PBEsol predicts that orthorhombic MoAg2 (No. 71) has a net spin moment of 0.2 μ_B/atom.
WC predicts that cubic TiBr2 (No. 225) has a net spin moment of 0.7 μ_B/atom.
PBEsol gives tetragonal RuCu2 (No. 139) (with the lattice vectors of RuAl2) a net spin moment of 0.5 μ_B/atom.
LDA predicts that cubic LuNi2Sn (No. 225) (with the lattice vectors of LuPd2Sn) has a net spin moment of 0.0 μ_B/atom.
LDA predicts that cubic TiNiGe (No. 216) (with the lattice vectors of TiNiSn) has a net spin moment of 0.0 μ_B/atom.
PBE predicts that tetragonal LaVBN (No. 129) has a net spin moment of 0.1 μ_B/atom.
PW91 gives tetragonal TiCu (No. 123) (with the lattice vectors of TiAl) (remark: doubtful) a net spin moment of 0.0 μ_B/atom.
r2SCAN gives HfVN2 (R3m) a net spin moment of 0.4 μ_B/atom.
LDA gives VZr2N3 (I4/mmm) (on the lattice of HfZr2N3) a net spin moment of 0.1 μ_B/atom.
rev-vdW-DF2 predicts that trigonal Ag2CuRu (No. 156) (with the lattice vectors of Ag2CuAl) (remark: doubtful) has a net spin moment of 0.2 μ_B/atom.
LDA gives tetragonal PtRhCu2 (No. 119) a net spin moment of 0.0 μ_B/atom.
PBEsol predicts that tetragonal AgIr (No. 123) has a net spin moment of 0.2 μ_B/atom.
PBE gives cubic Ba2RuTaO6 (No. 225) a net spin moment of 0.1 μ_B/atom.
r2SCAN gives cubic Mg2FeF6 (No. 225) a net spin moment of 0.5 μ_B/atom.
PBEsol predicts that MoAl3 (Pm-3m) has a net spin moment of 0.2 μ_B/atom.
WC predicts that tetragonal NbCo2Al (No. 123) (with the lattice vectors of NbRu2Al) has a net spin moment of 0.5 μ_B/atom. In the lab, unstrained NbCo2Al (L2_1, Fm-3m) shows a saturation moment per atom of 0.338 μB.
PW91 gives tetragonal VCd3 (No. 139) a net spin moment of 0.9 μ_B/atom.
PBE gives tetragonal TiAg3 (No. 139) a net spin moment of 0.0 μ_B/atom.
r2SCAN predicts that HfVCSi (P4/mmm) (on the lattice of HfZrCSi) has a net spin moment of 0.3 μ_B/atom.
r2SCAN gives cubic VH2 (No. 225) (with the lattice vectors of NbH2) a net spin moment of 0.6 μ_B/atom.
PBEsol predicts that Zr3V (Fm-3m) has a net spin moment of 0.5 μ_B/atom.
PBE gives B2 NiGa (No. 221) (with the lattice vectors of NiAl) a net spin moment of 0.0 μ_B/atom.
PBEsol gives TiIn2 (P4/mmm) a net spin moment of 0.2 μ_B/atom.
WC predicts that tetragonal TiTaCu2 (No. 123) (with the lattice vectors of TiTaRu2) has a net spin moment of 0.1 μ_B/atom.